Computed values

At the r²SCAN+rVV10 level, Ta adsorbed on free-standing single-layer 2H-WSe2 shows a ground-state charge for electron chemical potential at midgap of 0.00 e.
At the dielectric-dependent range-separated hybrid r²SCAN level, Te adsorbed on free-standing single-layer 2H-MoTe2 (remark: a charge is only barely stable) shows a ground-state charge for electron chemical potential at midgap of 0.00 e, a highest thermodynamically stable charge state of 0.00 e and a lower limit of the stable charge-state range of -1 e.
At the rev-vdW-DF2 level, As substitutional at the S site of freestanding single-layer 2H-WS2 shows a ground-state charge for electron chemical potential at midgap of -1 e.
At the dielectric-dependent range-separated hybrid r²SCAN level, Ba substitutional at the Mo site of freestanding single-layer 2H-MoS2 (remark: a further charge may be stable) shows a ground-state charge for electron chemical potential at midgap of 0.00 e, a highest thermodynamically stable charge state of 1 e and a lower limit of the stable charge-state range of -2 e.
According to r²SCAN+rVV10, Re_Zr in free-standing monolayer β-ZrNCl (remark: a further charge may be stable) has a ground-state charge for electron chemical potential at midgap of 1 e.
At the rev-vdW-DF2 level, substitutional defect Bi_Cl in an unsupported BiOCl sheet one monolayer thick (remark: a further charge may be stable) shows a ground-state charge for electron chemical potential at midgap of 2 e.
At the r²SCAN+rVV10 level, O replacing one P atom in isolated phosphorene shows a ground-state charge for electron chemical potential at midgap of 0.00 e.
At the rev-vdW-DF2 level, Cl atom occupying the N lattice site of a freestanding h-BN single layer (remark: a further charge may be stable) shows a ground-state charge for electron chemical potential at midgap of 0.00 e.
At the HSE06 level, a vacancy of Se beside a vacancy of Se in free-standing monolayer PdSe2 (pentagonal) shows a ground-state charge for electron chemical potential at midgap of 0.00 e, a highest thermodynamically stable charge state of 1 e and a lower limit of the stable charge-state range of -1 e.
According to r²SCAN+rVV10, F on Se's site in free-standing monolayer 1T-PtSe2 has a ground-state charge for electron chemical potential at midgap of 0.00 e.
According to dielectric-dependent range-separated hybrid r²SCAN, substitutional defect Ge_Ga in an unsupported GaTe sheet one monolayer thick has a ground-state charge for electron chemical potential at midgap of 1 e, a highest thermodynamically stable charge state of 1 e and a lower limit of the stable charge-state range of -1 e.
At the r²SCAN+rVV10 level, S on Mo's site in free-standing monolayer MoSSe (Janus 2H) shows a ground-state charge for electron chemical potential at midgap of 0.00 e.